Simulation summary

With ωB97M-V/SMD//B3LYP-D4, we obtain for Al-N hydrolysis TS in water, AlCl2(H2O)-NHAl(OH)2(H2O) cluster model of AlN (3 further explicit waters, in pure water, hydrolysis; at this point: Al-N breaks and H transfer) an Al-N Wiberg bond order (bond to the leaving group) of 0.07, an IAO partial charge of the central Al of 1.22 e and an IAO charge on the leaving N of -1.09 e.
With ωB97M-V/SMD//B3LYP-D4, we obtain for the first transition state in the aqueous cleavage of the Al-N bond of Al(OH)2(H2O)-NHAl(OH)2(H2O) (a cluster model of AlN) by two HF (3 further explicit waters, etchant at 1 mol/L, its parts already together, a path on which the metal first binds the new group; at this point: Al-F forms) an Al-N Wiberg bond order (bond to the leaving group) of 0.46, an IAO partial charge of the central Al of 1.49 e, an IAO charge on the leaving N of -1.04 e and a Wiberg bond index of the forming Al–F bond of 0.14.